{"compound": "(01-12) Nd2O3 surface", "space_group": "R-3c, #167", "method": "DFT-r2SCAN", "remark": "4f levels left out", "ionisation energy [eV]": 4.28}
{"compound": "(110) SiTe2 surface", "space_group": "Ibam, #72", "method": "r2SCAN+rVV10", "ionisation energy [eV]": 5.18}
{"compound": "GaTe", "space_group": "P-3m1", "system": "(0001) surface", "lab value": "GaTe (C2/m): ionisation energy = 4.95 eV", "method": "DFT-r2SCAN", "ionisation energy [eV]": 5.10}
{"compound": "Ag2MgSiSe4", "space_group": "I-42m", "system": "(001) surface", "method": "r2SCAN+rVV10", "ionisation energy [eV]": 5.15}
{"compound": "CsAg7Bi8F32", "space_group": "I4/mmm", "system": "(111) surface", "method": "DFT-r2SCAN", "ionisation energy [eV]": 6.24}
{"compound": "(010) HgBe2Te3 surface", "space_group": "Cc, #9", "method": "r2SCAN+rVV10", "ionisation energy [eV]": 5.29}
{"compound": "Pb2P2S6", "space_group": "P21/c", "system": "(110) surface", "method": "DFT-r2SCAN", "ionisation energy [eV]": 6.12}
{"compound": "(0001) CaBi2O6 surface", "space_group": "P-31m, #162", "method": "DFT-r2SCAN", "ionisation energy [eV]": 6.31}